Computed values

orthorhombic SrMg2Ag (Cmcm, #63); r²SCAN; intrinsic resistivity at 300 K 16.0 μΩ·cm
PdBi (P63/mmc); PBEsol + SOC; intrinsic resistivity at 300 K 15.0 μΩ·cm
Zr2InC MAX phase (P63/mmc, #194); r²SCAN; intrinsic resistivity at 300 K 15.0 μΩ·cm
PaPt3 (P63/mmc); r²SCAN; intrinsic resistivity at 300 K 26.0 μΩ·cm
Hf3C2N (Immm); PBEsol + SOC; intrinsic resistivity at 300 K 11.0 μΩ·cm
orthorhombic La2Ir2Cu (Immm, #71); PBEsol + SOC; intrinsic resistivity at 300 K 48.0 μΩ·cm
orthorhombic NiCuAuZn (Pmmm, #47); r²SCAN; intrinsic resistivity at 300 K 5.4 μΩ·cm
orthorhombic LaSn2 (Cmmm, #65); r²SCAN; intrinsic resistivity at 300 K 38.0 μΩ·cm
hexagonal Mg4RhPtSi2 (P-6m2, #187); PBEsol + SOC; intrinsic resistivity at 300 K 8.0 μΩ·cm
Ni3Cu (Pm-3m); GGA-PBEsol; intrinsic resistivity at 300 K 2.3 μΩ·cm
tetragonal MgRuSn4 (I4/mcm, #140); r²SCAN; intrinsic resistivity at 300 K 33.0 μΩ·cm
cubic In3S4 (Fd-3m, #227); r²SCAN; intrinsic resistivity at 300 K 150.0 μΩ·cm
monoclinic TaW3 (P2/m, #10); r²SCAN; intrinsic resistivity at 300 K 4.5 μΩ·cm
C15 ZrFe2; GGA-PBEsol; intrinsic resistivity at 300 K 26.0 μΩ·cm
tetragonal LaBiS (P4/nmm, #129); r²SCAN; intrinsic resistivity at 300 K 15.0 μΩ·cm
Ba2Sb (I4/mmm); PBEsol + SOC; intrinsic resistivity at 300 K 140.0 μΩ·cm
rhombohedral BaNi2Ga (R-3m, #166); r²SCAN; intrinsic resistivity at 300 K 24.0 μΩ·cm
orthorhombic NbMo5 (Cmmm, #65); r²SCAN; intrinsic resistivity at 300 K 5.7 μΩ·cm
EuAuP (P63/mmc); GGA-PBEsol; intrinsic resistivity at 300 K 49.0 μΩ·cm
CaAuAl (Pnma); PBEsol + SOC; intrinsic resistivity at 300 K 26.0 μΩ·cm
anti-Th3P4-type La4Sb3; PBEsol + SOC; intrinsic resistivity at 300 K 160.0 μΩ·cm
NbGe2 (P6222); r²SCAN; intrinsic resistivity at 300 K 57.0 μΩ·cm; vs measured: resistivity = 67 μΩ cm (hexagonal)
Y2AgS (Cmcm); r²SCAN; intrinsic resistivity at 300 K 41.0 μΩ·cm
tetragonal PdGa5 (I4/mcm, #140); r²SCAN; intrinsic resistivity at 300 K 22.0 μΩ·cm